First-principles data

Al4As3P [Cm] was studied in DFT (r2SCAN) (remark: doubtful), where its electron effective mass m* equals 0.32 m_0.

CdZnCl4 [C2/m] was studied in GLLB-SC, where its electron effective mass m* equals 0.43 m_0.

Within r2SCAN+rVV10, Ti4LaPbSrNaO12 [P-42m] is found to have an electron effective mass m* of 0.70 m_0.

Within DFT (PBEsol), Na4SeS5 [Cm] (remark: doubtful) is found to have an electron effective mass m* of 0.48 m_0.

Within PBE+D3(BJ), Ga3Al2P5 [Cm] (remark: doubtful) is found to have an electron effective mass m* of 0.36 m_0.

Within DFT (PBE), chalcopyrite SnBeP2 is found to have an electron effective mass m* of 0.33 m_0.

A sheet of Pt4SeS3Te4 was studied in GLLB-SC, where its electron effective mass m* equals 1.12 m_0.

A sheet of HfNI [R-3m] (2-layer slab) was studied in DFT-LDA, where its electron effective mass m* equals 0.74 m_0.